Calculations on Ni8AgAu3 (P-6m2) with DFT-PBEsol yield a V/N of 12.8 Å³/atom.

With DFT (r2SCAN), we obtain for CdS (cadmium sulfide) (R3m) (at 6 GPa) a hole conductivity effective mass (directional harmonic mean) of 0.386 m_e. In the lab, CdS (phase not stated) at ambient pressure shows a hole mass of 0.8 m_e (weighted average).

With r²SCAN+rVV10, we obtain for CSe2 (Pna21) a mass density of 3.223 g/cc, an average nearest-neighbor distance of 1.693 Å, an a of 12.14 Å, a cell parameter along the b axis of 4.073 Å, a lattice parameter c of 7.082 Å and a shortest C nearest-neighbor distance of 1.692 Å.

With HSE06+D3(BJ), we obtain for OsO2F4 (P61) (+1.5% biaxial strain in the (0001) plane, other dimensions held) an effective mass of electrons of 4.82 m_e.